Computed values

formula	space group	system	method	lowest zone-center optical phonon frequency (negative if imaginary) [cm-1]
InO4V	Cmcm, No. 63	sheared by +2.25% between the [010] and [001] axes	PET-OMat-S (machine-learned potential)	101.1